DFT results

Within r2SCAN, cuprostibite (dicopper antimonide) is found to have a plasma frequency of 6.45 eV, a vF,rms of 9.73 ×10⁵ m/s, a figure of merit ρ0λ of 11.9 ×10⁻¹⁶ Ω m², an ωp,min of 5.63 eV, a maximum plasma frequency of 6.83 eV and a ρλ product along the best axis of 10.8 ×10⁻¹⁶ Ω m². Within r2SCAN+rVV10, MnGdRbSe3 (space group Cmcm) is found to have an electric field gradient Vzz at Rb of 1.19 ×10²¹ V/m², an EFG asymmetry parameter η at the Rb site of 0.44, an absolute value of eQV_zz/h at the rubidium nucleus of 3.84 MHz, a position of the highest-frequency peak in the rubidium NQR spectrum of 1.98 MHz, an electric field gradient Vzz at Gd of 7.08 ×10²¹ V/m² and an EFG asymmetry parameter η at the Gd site of 0.42. SnFe4V (space group F-43m) was studied in r2SCAN, where its real part of the dielectric function at 633 nm equals -5.1 and its imaginary permittivity ε″ at 633 nm equals 26. Within r2SCAN, Ir4TaSr2Ge3 (space group P-4m2) is found to have an E_form of -0.65 eV per atom.